Computed values

I5 In2 K3 (C2/m) by r2SCAN+rVV10 -> formation energy -1.19 eV per atom